beta-Si₃N₄ (P6₃/m), Si self-interstitial (Siᵢ), spin-polarized, total moment 0 μB at charge state 0 and 1 μB at charge state -1 / HSE (remark: the spin is unsure; a lower electronic state was found; such energies were too low in their lab check) / vertical emission energy for radiative electron capture at charge state 0: 0.26 eV / E_abs for electron photoemission to the conduction band from q = -1 (vertical): 2.99 eV / classical (Franck-Condon) emission energy for radiative hole capture at charge -1: 2.77 eV / vertical excitation energy from the VBM to the defect level, initial charge state 0: 5.51 eV
m-HfO₂, C at an interstitial site (Cᵢ), spin-polarized, total moment 0 μB at charge state +2 and 1 μB at charge state +1 / DD-r2SCAN (remark: the host also self-traps holes; such values missed their lab check) / classical (Franck-Condon) emission energy for radiative hole capture at charge +1: 2.20 eV / vertical excitation energy from the VBM to the defect level, initial charge state +2: 5.36 eV
monoclinic ZrO2 (P21/c), Ge on Zr's site, net spin 1 μB at charge +1 and 0 μB at charge 0 / r²SCAN (remark: such energies were too low in their lab check) / vertical emission energy for radiative electron capture at charge state +1: 3.16 eV
α-quartz SiO2 (P3221), interstitial N, net spin 1 μB at charge 0 and 0 μB at charge -1 / DD-r2SCAN (remark: such values missed their lab check) / vertical emission energy for radiative electron capture at charge state 0: 1.75 eV / E_abs for electron photoemission to the conduction band from q = -1 (vertical): 6.58 eV / classical (Franck-Condon) emission energy for radiative hole capture at charge -1: 4.00 eV / vertical excitation energy from the VBM to the defect level, initial charge state 0: 8.83 eV
4H-SiC, W-for-Si substitution (WSi), k configuration on the Si sublattice, M(q = +1) = 1 μ_B, M(q = 0) = 2 μ_B / HSE (remark: such energies were too low in their lab check) / vertical emission energy for radiative electron capture at charge state +1: 1.13 eV / E_abs for electron photoemission to the conduction band from q = 0 (vertical): 1.79 eV / classical (Franck-Condon) emission energy for radiative hole capture at charge 0: 1.35 eV / vertical excitation energy from the VBM to the defect level, initial charge state +1: 2.01 eV
Si, lattice vacancy (VSi), spin-polarized, total moment 0 μB at charge state 0 and 1 μB at charge state -1 / HISS (remark: the spin is unsure; a lower electronic state was found; such values missed their lab check) / vertical emission energy for radiative electron capture at charge state 0: 0.22 eV / E_abs for electron photoemission to the conduction band from q = -1 (vertical): 0.69 eV / classical (Franck-Condon) emission energy for radiative hole capture at charge -1: 0.73 eV / vertical excitation energy from the VBM to the defect level, initial charge state 0: 1.19 eV
beta-Ga2O3 (C2/m), vacancy of O next to a vacancy of O, on the O site with 3 Ga neighbours at a mean 1.91 Å and the O site with 4 Ga neighbours at a mean 2.01 Å, net spin 1 μB at charge +3 and 0 μB at charge +2, in a metastable form at charge +2 / DD-r2SCAN (remark: one charge is never the lowest (negative U); the pair isn't bound at some charges; such values missed their lab check) / vertical emission energy for radiative electron capture at charge state +3: 1.55 eV / E_abs for electron photoemission to the conduction band from q = +2 (vertical): 4.46 eV